DFT results

* Sn2TiZr5 (space group I4/mmm, tetragonal): WC mean density of states in a window of roughly ±0.4 eV centred on EF 1.312 states/eV per atom
* F6PbZr (space group Fm-3m, cubic): evGW0@r²SCAN computed band gap Eg 9.64 eV